Simulation summary

According to LDA, a (0001) film of Rh2Pd3 (about 11 Å thick ({111} on the underlying cubic axes), with Co for the outermost Rh) has a DOS near E_F (about ±0.2 eV) of 1.299 states/eV per atom, a degree of spin polarisation around E_F of -63.20 % and a maximum local spin moment of 1.967 μ_B.
At the HSE06 level, the (11-20) face of Zr2SbP [P6_3/mmc, No. 194] (film 3.8 angstroms in thickness) shows a DOS near E_F (about ±0.2 eV) of 0.331 states/eV per atom.
At the r2SCAN level, the (100) face of InPS2Se2 [C2, No. 5] (film 14.7 angstroms in thickness) shows an ionization energy of 6.21 eV.
According to MVS, the (101) face of tungsten molybdenum silicide WMo4Si3 [I4/mcm, No. 140] (film 4.4 angstroms in thickness) has an E_vac − E_F of 4.57 eV.
According to r2SCAN+D3(BJ), a neutral Si vacancy in GeSiC2 [R3m] (28-atom cell) has a maximum displacement of a host atom from its unrelaxed position of 0.270 Å.
According to PBEsol, a neutral N_C center in CrNbCN [R3m, No. 160] (28-atom simulation cell, with respect to the elemental phases) has a formation energy of -1.29 eV.
According to r2SCAN, a Zn_Ta center in cubic tantalum carbide (1 of 27 replaced) has an a of 4.462 Å, a ⟨d_NN⟩ (dopant site, 6-fold coordination) of 2.254 Å and a volume change per atom of -0.039 %.
According to HSE06, a Zn_Pt center in YPtPdIn intermetallic [F-43m, No. 216] (1 of 8 replaced) has a substitutional energy of 1.50 eV.